{"formula": "HfZr2Ni4Bi2Sb2", "sg": "I-42m, no. 121", "case": "at 300 K", "xc": "r2SCAN meta-GGA", "median mean free path Λ of thermal energy carriers [nm]": 84, "median group velocity of heat-carrying phonons [km/s]": 2.4, "median lifetime of the phonons responsible for heat conduction [ps]": 33}
{"formula": "Ba3Al2As4", "sg": "Pnma", "case": "at 600 K", "xc": "r2SCAN+rVV10", "median mean free path Λ of thermal energy carriers [nm]": 19, "median group velocity of heat-carrying phonons [km/s]": 2.1, "median lifetime of the phonons responsible for heat conduction [ps]": 7.8}
{"formula": "SrGa4O7", "sg": "Pmn21", "case": "at 300 K", "xc": "r2SCAN meta-GGA", "median mean free path Λ of thermal energy carriers [nm]": 2.0, "median group velocity of heat-carrying phonons [km/s]": 1.7, "median lifetime of the phonons responsible for heat conduction [ps]": 1.4}
{"formula": "Y2Se2S", "sg": "Immm", "case": "at 600 K", "xc": "r2SCAN+rVV10", "median mean free path Λ of thermal energy carriers [nm]": 19, "median group velocity of heat-carrying phonons [km/s]": 2.4, "median lifetime of the phonons responsible for heat conduction [ps]": 6.8}
{"formula": "V3B2", "sg": "P4/mbm, no. 127", "case": "at 600 K", "xc": "r2SCAN meta-GGA", "median mean free path Λ of thermal energy carriers [nm]": 120, "median group velocity of heat-carrying phonons [km/s]": 5.4, "median lifetime of the phonons responsible for heat conduction [ps]": 19}
{"formula": "Bi2CuIrO8", "sg": "Cmmm", "case": "at 600 K", "xc": "r2SCAN meta-GGA", "median mean free path Λ of thermal energy carriers [nm]": 11, "median group velocity of heat-carrying phonons [km/s]": 2.7, "median lifetime of the phonons responsible for heat conduction [ps]": 3.7}
{"formula": "Zn3BeSe4", "sg": "I-42m, no. 121", "case": "at 300 K", "xc": "r2SCAN meta-GGA", "median mean free path Λ of thermal energy carriers [nm]": 170, "median group velocity of heat-carrying phonons [km/s]": 2.3, "median lifetime of the phonons responsible for heat conduction [ps]": 58}
{"formula": "BiMg2InO6", "sg": "R3", "case": "at 600 K", "xc": "r2SCAN meta-GGA", "median mean free path Λ of thermal energy carriers [nm]": 32, "median group velocity of heat-carrying phonons [km/s]": 3.2, "median lifetime of the phonons responsible for heat conduction [ps]": 9.5}
{"formula": "BaB2Se6", "sg": "Cmce, no. 64", "case": "at 300 K", "xc": "r2SCAN meta-GGA", "median mean free path Λ of thermal energy carriers [nm]": 2.3, "median group velocity of heat-carrying phonons [km/s]": 1.3, "median lifetime of the phonons responsible for heat conduction [ps]": 1.9}
{"formula": "SmBO3", "sg": "P-1", "case": "at 600 K", "xc": "r2SCAN meta-GGA", "median mean free path Λ of thermal energy carriers [nm]": 8.8, "median group velocity of heat-carrying phonons [km/s]": 2.8, "median lifetime of the phonons responsible for heat conduction [ps]": 2.8}
{"formula": "PdSeO3", "sg": "C2/m", "case": "at 300 K", "xc": "r2SCAN+rVV10", "median mean free path Λ of thermal energy carriers [nm]": 19, "median group velocity of heat-carrying phonons [km/s]": 2.1, "median lifetime of the phonons responsible for heat conduction [ps]": 7.7}
{"formula": "GaTeS3", "sg": "P2_1/c, no. 14", "case": "at 300 K", "xc": "r2SCAN+rVV10", "median mean free path Λ of thermal energy carriers [nm]": 11, "median group velocity of heat-carrying phonons [km/s]": 1.5, "median lifetime of the phonons responsible for heat conduction [ps]": 7.1}